r²SCAN run on an extra He atom in amorphous TaN, in one cell, at the most stable site, with nearby atoms N 2.16, N 2.30, N 2.33, N 2.41, Ta 2.49, Ta 2.65, Ta 2.97, Ta 3.01, Ta 3.06, Ta 3.09 Å away (remark: a learned potential made the glass) finished: vibrational frequency ν_min of He (lowest of 3 modes, fixed host) = 244 cm⁻¹, intermediate of the three vibrational eigenfrequencies of the He atom in a static host = 429 cm⁻¹, highest of the three local vibrational mode (LVM) frequencies of He in the frozen host = 617 cm⁻¹
r²SCAN run on excess helium atom in a-W2N, in one cell, at the highest saddle of the easiest endless path, with nearby atoms W 1.74, N 1.86, N 1.98 Å away (remark: a learned potential made the glass; no mode is imaginary here, as the unstable one also moves the host) finished: vibrational frequency ν_min of He (lowest of 3 modes, fixed host) = 121 cm⁻¹, intermediate of the three vibrational eigenfrequencies of the He atom in a static host = 803 cm⁻¹, highest of the three local vibrational mode (LVM) frequencies of He in the frozen host = 1187 cm⁻¹
r²SCAN run on an extra He atom in amorphous Ti37Al27C36, in one cell, at the most stable site, with nearby atoms Ti 1.87, Al 2.41, Al 2.48 Å away (remark: a learned potential made the glass) finished: vibrational frequency ν_min of He (lowest of 3 modes, fixed host) = 355 cm⁻¹, intermediate of the three vibrational eigenfrequencies of the He atom in a static host = 464 cm⁻¹, highest of the three local vibrational mode (LVM) frequencies of He in the frozen host = 932 cm⁻¹